{"compound": "PdPtGeSi", "space_group": "Pmn2₁", "method": "PBEsol", "formation energy per atom [eV atom⁻¹]": -0.60}
{"compound": "TaWS4", "space_group": "Pmma", "system": "sheet, 4 layers", "method": "PBE+D3(BJ)", "average nearest-neighbour interatomic distance [Å]": 2.424, "thickness excluding van der Waals radii [Å]": 21.16, "average layer-to-layer distance [Å]": 6.001}
{"compound": "Sb₄SeS₂Te₃", "space_group": "Cm", "method": "LDA", "remark": "doubtful: it includes the strain energy of another functional's geometry", "formation energy per atom [eV atom⁻¹]": 0.02}
{"compound": "ZnWO₄", "system": "(001) thin film, around 7 angstroms thick, outermost oxygen swapped out for sulfur", "method": "PBE", "ionisation energy [eV]": 6.78}
{"compound": "Ga₂GeSiO₇(010) surface", "space_group": "Cm", "system": "4.1 Å thick film", "method": "LDA", "CBM depth below vacuum [eV]": 5.97}
{"compound": "ScCu3Se3", "space_group": "R-3", "system": "neutral Se interstitial, 28-atom cell", "method": "PBEsol", "maximum change in position of a host atom [Å]": 1.412}
{"compound": "epsilon-FeSi(001) surface", "system": "4.4 Å thick film", "method": "r²SCAN", "average nearest-neighbour interatomic distance [Å]": 2.320, "slab thickness d between the centres of the outermost atoms [Å]": 3.164, "minimum distance between any two atoms [Å]": 2.282}
{"compound": "wurtzite AlN", "space_group": "P63mc", "system": "(10-10) surface, 8.1 Å film", "experimental value": "bulk AlN (P63mc): band gap = 5.9 eV", "method": "PBE+D2", "calculated lowest direct band-gap energy E_dir [eV]": 2.628}